SrBiO2Cl (Cmcm); r2SCAN+rVV10; EST (hole): 0.33 eV; self-trapped hole (STH) level above Ev: 0.91 eV
Rb2PtF6 (P-3m1); DFT (r2SCAN); EST (hole): 0.92 eV; self-trapped hole (STH) level above Ev: 2.01 eV
ScF3 (Pm-3m); r2SCAN+rVV10; EST (hole): 1.76 eV; self-trapped hole (STH) level above Ev: 4.17 eV; hole polaron hopping barrier: 0.18 eV
delafossite YCuO2 (R-3m); r2SCAN+rVV10; EST (hole): 0.15 eV; self-trapped hole (STH) level above Ev: 0.64 eV
calcite-type MgCO3; DFT (r2SCAN); EST (hole): 0.87 eV; self-trapped hole (STH) level above Ev: 2.18 eV
Na5InO4 (Pmmn); DFT (r2SCAN); EST (hole): 0.54 eV; self-trapped hole (STH) level above Ev: 1.46 eV
LuSc(PO4)2 (I-4m2); DFT (r2SCAN); EST (hole): 0.51 eV; self-trapped hole (STH) level above Ev: 1.56 eV
AgMgCl3 (R-3); DFT (r2SCAN); EST (hole): 0.77 eV; self-trapped hole (STH) level above Ev: 1.74 eV; hole polaron hopping barrier: 0.23 eV
Rb2B2As2O7 (R-3m); DFT (r2SCAN); EST (hole): 0.81 eV; self-trapped hole (STH) level above Ev: 2.13 eV
Li2BeCl4 (Fd-3m); DFT (r2SCAN); EST (hole): 0.94 eV; self-trapped hole (STH) level above Ev: 2.74 eV
tetragonal SrTiO3 (I4/mcm); r2SCAN+rVV10; EST (hole): 0.17 eV; self-trapped hole (STH) level above Ev: 0.93 eV
RbTl(IO3)2 (R3m); DFT (r2SCAN); EST (hole): 0.63 eV; self-trapped hole (STH) level above Ev: 2.00 eV